Simulation summary

Task: estimate the LAK on r²SCAN geometries result for an O atom (bonded to 1 Ga and 2 Zn at 1.82 to 1.93 Å) (the higher in coupling of 2 such) in amorphous In-Ga-Zn oxide (In:Ga:Zn = 1:2:1) (defect-free, quenched sample 6) (remark: such values missed their lab check; a learned potential made the glass).
Answer: ¹⁷O quadrupole coupling C_Q (eQV_zz/h) 5.35 MHz

Task: estimate the r²SCAN result for an O atom (bonded to 3 Ga; 2.08 Å from the defect) at interstitial H (charge -1; as a hydroxyl; nearest metals Ga at 2.4 Å, Ga at 2.4 Å, Ga at 2.9 Å, Ga at 3.3 Å and Ga at 3.4 Å) in am-Ga2O3 (remark: such values missed their lab check; a learned potential made the glass; metals trap two of the electrons; includes a lasting rearrangement of the glass).
Answer: ¹⁷O quadrupole coupling C_Q (eQV_zz/h) 5.41 MHz and EFG asymmetry parameter η 0.44

Task: estimate the LAK on r²SCAN geometries result for an O atom (bonded to 2 In and 2 Ga; 3.73 Å from the defect) at interstitial H (charge -1; as H on metal; nearest metals Ga at 1.7 Å, Ga at 1.8 Å, Ga at 2.6 Å, Zn at 2.7 Å and In at 3.1 Å) in amorphous indium gallium zinc oxide with an atomic ratio of In:Ga:Zn = 1:4:1 (remark: such values missed their lab check; a learned potential made the glass; usually not the lowest form at this charge).
Answer: ¹⁷O quadrupole coupling C_Q (eQV_zz/h) -2.71 MHz

Task: estimate the r²SCAN result for an O atom (bonded to 2 In and 2 Zn; 2.71 Å from the defect) at an O vacancy with one H 3.7 Å away (charge +1; as H on metal; the missing O was bonded to 3 In and 2 Zn; the metals nearest to the vacant site are Zn at 2.2 Å, In at 2.2 Å, In at 2.3 Å, In at 2.5 Å and Zn at 2.5 Å) in amorphous indium gallium zinc oxide with an atomic ratio of In:Ga:Zn = 2:1:3 (remark: such values missed their lab check; a learned potential made the glass).
Answer: ¹⁷O quadrupole coupling C_Q (eQV_zz/h) 2.53 MHz and EFG asymmetry parameter η 0.80

Task: estimate the HSE06 on r²SCAN geometries result for an O atom (bonded to 3 In; 3.05 Å from the defect) at interstitial H (charge -1; as a hydroxyl; nearest metals Ga at 2.6 Å, In at 2.7 Å, In at 2.8 Å, In at 3.0 Å and In at 3.4 Å) in amorphous In-Ga-Zn oxide (In:Ga:Zn = 3:2:1) (remark: such values missed their lab check; a learned potential made the glass; it may ionize in a larger cell; metals trap two of the electrons, and in HSE06 such forms are almost never as stable as charge +1).
Answer: ¹⁷O quadrupole coupling C_Q (eQV_zz/h) 5.78 MHz

Q: What does HSE06 on r²SCAN geometries give for an O atom (bonded to 4 In; 2.98 Å from the defect) at an O vacancy holding one H (charge +1; as H on metal; the missing O was bonded to 4 In; nearest metals In at 2.2 Å, In at 2.4 Å, In at 2.6 Å, In at 2.7 Å and Ga at 2.9 Å) in amorphous InGaO_x (In/Ga = 3/1) (remark: such values missed their lab check; a learned potential made the glass)?
A: The ¹⁷O quadrupole coupling C_Q (eQV_zz/h) is 2.61 MHz.

Task: estimate the r²SCAN with semicore states result for an O atom (bonded to 2 Ga and 2 Zn at 1.99 to 2.13 Å) in amorphous GaZnO_x (Ga/Zn = 2/1) (no defects, quench #4) (remark: such values missed their lab check; a learned potential made the glass).
Answer: ¹⁷O quadrupole coupling C_Q (eQV_zz/h) 2.30 MHz

Q: What does r²SCAN give for an O atom (bonded to 3 Ga; 2.76 Å from the defect) (the lower in coupling of 2 such) at an O vacancy holding one H (charge -1; as H on metal; the missing O was bonded to 3 Ga; nearest metals Ga at 1.6 Å, Ga at 2.1 Å, Ga at 2.2 Å, Zn at 3.2 Å and Ga at 3.6 Å) in amorphous Ga-Zn oxide (Ga:Zn = 5:1) (remark: such values missed their lab check; a learned potential made the glass; metals trap two of the electrons)?
A: The ¹⁷O quadrupole coupling C_Q (eQV_zz/h) is 5.82 MHz and the EFG asymmetry parameter η is 0.15.

Q: What does LAK on r²SCAN geometries give for an O atom (bonded to 2 In and 1 Ga; 3.46 Å from the defect) at interstitial H (charge -1; as H on metal; nearest metals Ga at 1.6 Å, In at 2.5 Å, In at 2.8 Å, In at 3.0 Å and Ga at 3.2 Å) in amorphous In-Ga oxide (In:Ga = 2:1) (remark: such values missed their lab check; a learned potential made the glass; usually not the lowest form at this charge)?
A: The ¹⁷O quadrupole coupling C_Q (eQV_zz/h) is 3.43 MHz.

Task: estimate the LAK on r²SCAN geometries result for an O atom (bonded to 2 In and 2 Zn; 3.30 Å from the defect) at an O vacancy (charge +2; the missing O was bonded to 2 In and 2 Zn; nearest metals In at 2.4 Å, In at 2.7 Å, Zn at 2.7 Å, Zn at 2.7 Å and Zn at 2.7 Å) in amorphous InZnO_x (In/Zn = 1/1) (remark: such values missed their lab check; a learned potential made the glass).
Answer: ¹⁷O quadrupole coupling C_Q (eQV_zz/h) -1.60 MHz

Task: estimate the HSE06 on r²SCAN geometries result for an O atom (bonded to 1 In and 2 Zn; 2.72 Å from the defect) at interstitial H (charge -1; as a hydroxyl; nearest metals Zn at 2.6 Å, Zn at 2.7 Å, In at 2.7 Å, Ga at 3.0 Å and Zn at 3.2 Å) in amorphous indium gallium zinc oxide with an atomic ratio of In:Ga:Zn = 2:1:2 (remark: such values missed their lab check; a learned potential made the glass; it may ionize in a larger cell; metals trap two of the electrons, and in HSE06 such forms are almost never as stable as charge +1; includes a lasting rearrangement of the glass).
Answer: ¹⁷O quadrupole coupling C_Q (eQV_zz/h) 6.08 MHz

Task: estimate the r²SCAN result for an O atom (bonded to 2 In and 2 Zn; to 2 In and 1 Ga without the defect; 3.05 Å from the defect) at interstitial H (charge -1; as a hydroxyl; nearest metals Ga at 2.3 Å, Zn at 2.4 Å, Zn at 2.7 Å, In at 2.8 Å and Ga at 2.8 Å) in amorphous indium gallium zinc oxide with an atomic ratio of In:Ga:Zn = 1:3:2 (remark: such values missed their lab check; a learned potential made the glass; metals trap two of the electrons, and in HSE06 such forms are almost never as stable as charge +1; includes a lasting rearrangement of the glass; the sign means little, as η is near 1).
Answer: ¹⁷O quadrupole coupling C_Q (eQV_zz/h) -3.74 MHz and EFG asymmetry parameter η 1

Task: estimate the r²SCAN result for an O atom (bonded to 2 In and 2 Zn; 2.55 Å from the defect) at interstitial H (charge +1; as a hydroxyl; nearest metals Zn at 2.3 Å, Zn at 2.4 Å, Zn at 2.5 Å, Zn at 2.6 Å and In at 2.8 Å) in amorphous indium gallium zinc oxide with an atomic ratio of In:Ga:Zn = 1:3:6 (remark: such values missed their lab check; a learned potential made the glass; includes a lasting rearrangement of the glass).
Answer: ¹⁷O quadrupole coupling C_Q (eQV_zz/h) 2.23 MHz and EFG asymmetry parameter η 0.51

Task: estimate the LAK on r²SCAN geometries result for an O atom (bonded to 2 In and 1 Ga; to 1 In and 2 Ga without the defect; 2.55 Å from the defect) at an O vacancy holding one H (charge +1; as H on metal; the missing O was bonded to 3 In and 1 Ga; nearest metals In at 2.5 Å, In at 2.5 Å, In at 2.7 Å, Ga at 2.7 Å and In at 3.0 Å) in amorphous InGaO_x (In/Ga = 1/1) (remark: such values missed their lab check; a learned potential made the glass; includes a lasting rearrangement of the glass).
Answer: ¹⁷O quadrupole coupling C_Q (eQV_zz/h) 3.46 MHz

Task: estimate the HSE06 on r²SCAN geometries result for an O atom (bonded to 3 In and 1 Zn; 2.71 Å from the defect) at interstitial H (charge +1; as a hydroxyl; nearest metals Zn at 2.4 Å, Zn at 2.5 Å, Zn at 2.5 Å, In at 2.8 Å and Zn at 2.9 Å) in amorphous InZnO_x (In/Zn = 2/1) (remark: such values missed their lab check; a learned potential made the glass).
Answer: ¹⁷O quadrupole coupling C_Q (eQV_zz/h) 3.07 MHz

Q: What does HSE06 on r²SCAN geometries give for an O atom (bonded to 3 In; 3.24 Å from the defect) at an O vacancy holding one H (charge +1; as H on metal; the missing O was bonded to 2 In and 2 Zn; nearest metals Zn at 1.9 Å, In at 2.3 Å, Zn at 2.6 Å, In at 2.7 Å and Zn at 3.1 Å) in amorphous InZnO_x (In/Zn = 1/2) (remark: such values missed their lab check; a learned potential made the glass)?
A: The ¹⁷O quadrupole coupling C_Q (eQV_zz/h) is 4.57 MHz.

Task: estimate the LAK on r²SCAN geometries result for an O atom (bonded to 1 In and 3 Zn; 2.50 Å from the defect) at an O vacancy holding one H (charge -1; as H on metal; the missing O was bonded to 3 In; nearest metals In at 1.7 Å, In at 1.7 Å, In at 2.2 Å, Zn at 3.1 Å and Zn at 3.3 Å) in a-InGaZnO4 at a low density of 4.75 g/cm³ (remark: such values missed their lab check; a learned potential made the glass; it may ionize in a larger cell; metals trap two of the electrons, and in HSE06 such forms are almost never as stable as charge +1).
Answer: ¹⁷O quadrupole coupling C_Q (eQV_zz/h) 2.41 MHz

Task: estimate the LAK on r²SCAN geometries result for an O atom (bonded to 4 In; 3.86 Å from the defect) at an O vacancy (charge +2; the missing O was bonded to 4 In; nearest metals In at 2.2 Å, In at 2.6 Å, In at 2.7 Å, In at 2.8 Å and In at 3.6 Å) in am-In2O3 (remark: such values missed their lab check; a learned potential made the glass; includes a lasting rearrangement of the glass).
Answer: ¹⁷O quadrupole coupling C_Q (eQV_zz/h) -1.86 MHz

Task: estimate the r²SCAN result for an O atom (bonded to 3 Ga; 2.81 Å from the defect) at an O vacancy holding two H (charge +2; as one H on metal and a hydroxyl; the missing O was bonded to 3 Ga; nearest metals Ga at 1.9 Å, Ga at 1.9 Å, Ga at 3.1 Å, Ga at 3.8 Å and Ga at 3.9 Å) in amorphous InGaO_x (In/Ga = 1/5) (remark: such values missed their lab check; a learned potential made the glass).
Answer: ¹⁷O quadrupole coupling C_Q (eQV_zz/h) 6.10 MHz and EFG asymmetry parameter η 0.32

Task: estimate the LAK on r²SCAN geometries result for an O atom (bonded to 3 In and 1 Zn at 2.03 to 2.24 Å) in amorphous In-Ga-Zn oxide (In:Ga:Zn = 3:1:1) (defect-free, quenched sample 7) (remark: such values missed their lab check; a learned potential made the glass).
Answer: ¹⁷O quadrupole coupling C_Q (eQV_zz/h) 2.07 MHz

Task: estimate the LAK on r²SCAN geometries result for an O atom (neighbours Ga at 1.87 Å (which has 4 O), Zn at 2.00 Å (4 O), Zn at 2.07 Å (4 O), Zn at 2.15 Å (4 O); 3.15 Å from the defect) at an O vacancy (charge +2; the missing O was bonded to 1 In, 1 Ga and 2 Zn; nearest metals Zn at 2.6 Å, In at 2.6 Å, Ga at 2.7 Å, Zn at 2.8 Å and Ga at 3.2 Å) in amorphous In-Ga-Zn oxide (In:Ga:Zn = 1:1:4) (remark: such values missed their lab check; a learned potential made the glass).
Answer: ¹⁷O quadrupole coupling C_Q (eQV_zz/h) -2.57 MHz and EFG asymmetry parameter η 0.42

Task: estimate the HSE06 on r²SCAN geometries result for an O atom (bonded to 2 In, 1 Ga and 1 Zn; 2.86 Å from the defect) at interstitial H (charge +1; as a hydroxyl; nearest metals Ga at 2.3 Å, In at 2.6 Å, In at 2.8 Å, Ga at 3.1 Å and In at 3.2 Å) in amorphous indium gallium zinc oxide with an atomic ratio of In:Ga:Zn = 2:1:1 (remark: such values missed their lab check; a learned potential made the glass; includes a lasting rearrangement of the glass).
Answer: ¹⁷O quadrupole coupling C_Q (eQV_zz/h) 2.80 MHz

Task: estimate the r²SCAN result for an O atom (bonded to 2 In and 1 Zn; 3.90 Å from the defect) at interstitial H (charge -1; as a hydroxyl; nearest metals Zn at 2.4 Å, In at 2.6 Å, In at 2.7 Å, Ga at 2.9 Å and Zn at 2.9 Å) in amorphous indium gallium zinc oxide with an atomic ratio of In:Ga:Zn = 1:1:2 (remark: such values missed their lab check; a learned potential made the glass; it may ionize in a larger cell; metals trap two of the electrons, and in HSE06 such forms are almost never as stable as charge +1; includes a lasting rearrangement of the glass).
Answer: ¹⁷O quadrupole coupling C_Q (eQV_zz/h) 3.56 MHz and EFG asymmetry parameter η 0.37

Task: estimate the HSE06 on r²SCAN geometries result for an O atom (of a hydroxyl; neighbours Zn at 2.00 Å (which has 4 O), Zn at 2.01 Å (4 O), Zn at 2.04 Å (4 O); H at 0.975 Å; 0.98 Å from the defect) at interstitial H (charge -1; as a hydroxyl; nearest metals Zn at 2.2 Å, Zn at 2.4 Å, Zn at 2.4 Å, Zn at 2.4 Å and Zn at 2.8 Å) in amorphous Ga-Zn oxide (Ga:Zn = 1:5) (remark: such values missed their lab check; a learned potential made the glass; it may ionize in a larger cell; metals trap two of the electrons, and in HSE06 such forms are almost never as stable as charge +1; includes a lasting rearrangement of the glass).
Answer: ¹⁷O quadrupole coupling C_Q (eQV_zz/h) -5.69 MHz and EFG asymmetry parameter η 0.07

Q: What does r²SCAN with semicore states give for an O atom (bonded to 4 In at 2.13 to 2.23 Å) (the lower in coupling of 2 such) in amorphous InZnO_x (In/Zn = 5/1) (no defects, quench #3) (remark: such values missed their lab check; a learned potential made the glass; the sign means little, as η is near 1)?
A: The ¹⁷O quadrupole coupling C_Q (eQV_zz/h) is -1.78 MHz.

Task: estimate the HSE06 on r²SCAN geometries result for an O atom (bonded to 3 In and 1 Zn; 3.76 Å from the defect) at interstitial H (charge -1; as H on metal; nearest metals In at 1.8 Å, In at 3.1 Å, In at 3.4 Å, In at 3.5 Å and In at 3.5 Å) in amorphous indium gallium zinc oxide with an atomic ratio of In:Ga:Zn = 4:1:1 (remark: such values missed their lab check; a learned potential made the glass; usually not the lowest form at this charge).
Answer: ¹⁷O quadrupole coupling C_Q (eQV_zz/h) -2.97 MHz

Q: What does HSE06 on r²SCAN geometries give for an O atom (bonded to 2 In, 1 Ga and 1 Zn; 3.21 Å from the defect) at an O vacancy (charge +2; the missing O was bonded to 2 In and 1 Zn; nearest metals Zn at 1.7 Å, In at 2.5 Å, In at 2.6 Å, In at 3.4 Å and In at 3.5 Å) in amorphous In-Ga-Zn oxide (In:Ga:Zn = 10:1:1) (remark: such values missed their lab check; a learned potential made the glass)?
A: The ¹⁷O quadrupole coupling C_Q (eQV_zz/h) is -3.50 MHz.

Q: What does LAK on r²SCAN geometries give for an O atom (bonded to 2 In and 2 Zn at 1.96 to 2.26 Å) in amorphous InZnO_x (In/Zn = 1/3) (no defects, quench #5) (remark: such values missed their lab check; a learned potential made the glass; the sign means little, as η is near 1)?
A: The ¹⁷O quadrupole coupling C_Q (eQV_zz/h) is 2.56 MHz.

Task: estimate the LAK on r²SCAN geometries result for an O atom (bonded to 1 In and 2 Ga; 3.09 Å from the defect) at interstitial H (charge -1; as H on metal; nearest metals Ga at 1.5 Å, Ga at 2.8 Å, Ga at 3.0 Å, Ga at 3.3 Å and In at 3.4 Å) in amorphous InGaO_x (In/Ga = 1/2) (remark: such values missed their lab check; a learned potential made the glass; usually not the lowest form at this charge).
Answer: ¹⁷O quadrupole coupling C_Q (eQV_zz/h) 4.49 MHz

Q: What does HSE06 on r²SCAN geometries give for an O atom (bonded to 1 Ga and 2 Zn; 3.43 Å from the defect) at interstitial H (charge +1; as a hydroxyl; nearest metals Zn at 2.3 Å, Ga at 2.6 Å, Ga at 2.6 Å, Zn at 2.6 Å and Zn at 2.7 Å) in amorphous Ga-Zn oxide (Ga:Zn = 1:1) (remark: such values missed their lab check; a learned potential made the glass)?
A: The ¹⁷O quadrupole coupling C_Q (eQV_zz/h) is 6.03 MHz.

Q: What does LAK on r²SCAN geometries give for an O atom (bonded to 2 Ga and 1 Zn; 2.98 Å from the defect) at an O vacancy (charge 0; the missing O was bonded to 3 Ga and 1 Zn; nearest metals Ga at 1.6 Å, Ga at 1.7 Å, Ga at 2.1 Å, Zn at 2.4 Å and Ga at 3.1 Å) in amorphous Ga-Zn oxide (Ga:Zn = 1:2) (remark: such values missed their lab check; a learned potential made the glass)?
A: The ¹⁷O quadrupole coupling C_Q (eQV_zz/h) is 5.81 MHz.

Task: estimate the r²SCAN result for an O atom (bonded to 4 In; to 3 In without the defect; 3.42 Å from the defect) at an O vacancy holding one H (charge -1; as H on metal; the missing O was bonded to 4 In; nearest metals In at 1.7 Å, In at 1.8 Å, In at 2.2 Å, In at 2.4 Å and Zn at 3.2 Å) in amorphous In-Ga-Zn oxide (In:Ga:Zn = 5:1:3) (remark: such values missed their lab check; a learned potential made the glass; it may ionize in a larger cell; metals trap two of the electrons, and in HSE06 such forms are almost never as stable as charge +1).
Answer: ¹⁷O quadrupole coupling C_Q (eQV_zz/h) 3.03 MHz and EFG asymmetry parameter η 0.82